First-principles data

* Fe2 O7 P2 in C2/m, no. 12: PBEsol+U+SOC magnetic moment 0.73 μB/atom
* Al2 As1 Ga2 Sb3 in Pmm2, no. 25, ordered Pm structure: HSE06 cell volume per atom 27.5 Å^3/atom
* InAl6P7 in R3m, -2% uniaxial strain along [11-20]: r2SCAN calculated band gap E_g 1.11 eV
* Ba3 Ga1 In2 Mg3 in P6̄2m, no. 189: PET-OMAD-S (machine-learned potential) compression modulus 26 GPa
* Al3 Ni1 Ru2 in P4/mmm, no. 123: r2SCAN cell volume per atom 12.8 Å^3/atom
* Fe2 S3 in R3̄, no. 148: HSE06 (remark: doubtful: it includes the strain energy of another functional's geometry) ΔH_f -0.22 eV atom⁻¹
* B1 In5 P3 Sb3 in P3m1, no. 156: r2SCAN+D3(BJ) (remark: doubtful: it includes the strain energy of another functional's geometry) ΔH_f 0.04 eV atom⁻¹
* O2 Se1 in Pmc2₁, no. 26, (010) plane strained biaxially by -1%: HSE06+D3 ε_⊥ (normal to the (010) plane) 0.591 %
* AgSc4AlSe8 in P-42m: r2SCAN hole eff. mass (directional harmonic avg.) 1.184 mₑ, G_Hill 8.31 GPa, polycrystalline Young's modulus (Hill) 22.26 GPa, stiffness matrix element C11 33.60 GPa, stiffness matrix element C12 20.57 GPa
* Ga3AlTeSe3 in P3m1, at 3 GPa: HSE06+D3 effective mass of electrons 0.40 mₑ
* Ba2 S6 Sn1 W1 in Pmn2₁, no. 31: LAK (remark: doubtful) effective mass of electrons 1.04 mₑ
* C₆H₂Cl₂O₄ in P2₁/c, no. 14, (001) plane strained biaxially by +1%: r2SCAN+D3(BJ) effective mass of electrons 3.59 mₑ
* Mo2 S8 Ta1 Ti1 in P6̄m2, no. 187, [11̄00] axis strained uniaxially by +0.8%: GFN1-xTB (tight binding) (remark: doubtful: it relaxed to a cell whose proportions differ from the given one's by over 8%) DOS within ~0.4 eV of E_F 0.462 states/eV per atom, E_strained − E_unstrained 0.456 meV atom⁻¹, tension-positive uniaxial stress 0.962 GPa
* C4 Ti3 Zr1 in Cmmm, no. 65, cell parameters taken from Ti₃VC₄: HSE06 calculated band gap E_g 0.00 eV
* O6 Th1 Ti1 Zr1 in Cm, no. 8, [100] axis strained uniaxially by -1.6%: r2SCAN+rVV10 (remark: doubtful) effective mass of electrons 3.68 mₑ
* Al1 Bi2 Ga1 Sn1 in P4₂/mmc, no. 131: r2SCAN (remark: doubtful: it includes the strain energy of another functional's geometry) energy relative to the ordered P4/nmm structure 0.909 meV atom⁻¹
* Cr8 Ga1 In1 in P4/m, no. 83: PBEsol+DMFT long-time d-shell moment in the paramagnet (maximum over sites) 0.239 μ_B, max. instantaneous d moment 2.013 μ_B, quasiparticle mass renormalisation 1.340
* Bi2 K1 O6 Sc1 in R3, no. 146: TM effective mass of electrons 0.40 mₑ
* Ag3 Sn2 in C2/m, no. 12: PBEsol ΔH_f 0.06 eV atom⁻¹
* Zr3Ti3C2N4 in Pmm2: SCAN (remark: doubtful: it includes the strain energy of another functional's geometry) ΔH_f -1.64 eV atom⁻¹
* Mn2 Pb3 Sn1 in Fmm2, no. 42, (001) plane strained biaxially by +2.4%: PBEsol+DMFT long-time d-shell moment in the paramagnet (maximum over sites) 3.312 μ_B, max. instantaneous d moment 3.501 μ_B
* C1 O1 Te1 in R3m, no. 160: LDA hole eff. mass (directional harmonic avg.) 1.316 mₑ, G_Hill 6.33 GPa, polycrystalline Young's modulus (Hill) 15.93 GPa, stiffness matrix element C11 14.18 GPa, stiffness matrix element C12 5.82 GPa
* Cd6 S2 Se3 Te1 in Cm, no. 8, (001) plane strained biaxially by -1.6%: PBEsol cell volume per atom 27.6 Å^3/atom
* O6 Pb2 Ti1 Zr1 in Pmm2, no. 25, (001) plane strained biaxially by +1.5%: PBEsol (remark: doubtful) effective mass of electrons 1.04 mₑ
* Fe1 P1 Se1 in P2₁/c, no. 14, [001] axis strained uniaxially by +1.5%: PBEsol calculated E_g^dir 0.576 eV
* Al1 Ga4 N8 Sc1 Y2 in Amm2, no. 38: r2SCAN50 calculated band gap E_g 5.44 eV
* Co8 Mo1 Nb2 Ta1 in P3m1, no. 156, at p = 10 GPa: PBEsol volume change -3.435 %
* IrRhNiAg in Cmm2: r2SCAN calculated band gap E_g 0.00 eV
* Fe3 Ni2 Pd2 in R3m, no. 160: r2SCAN density ρ 9.344 g cm⁻³, mean nearest-neighbour distance 2.530 Å, lattice constant a 2.640 Å, lattice constant c 43.98 Å, mean distance between the iron site and the 12 closest atoms 2.609 Å
* Sb7O5F11 in C2: evGW0@r2SCAN calculated band gap E_g 5.65 eV
* In1 S1 Sb1 Te2 in Imm2, no. 44: HSE06 (remark: doubtful: it includes the strain energy of another functional's geometry) ΔH_f -0.06 eV atom⁻¹
* C₂₆H₁₈N₄Ni in Cmc2₁, no. 36, at p = 1 GPa: HSE06 calculated band gap E_g 2.17 eV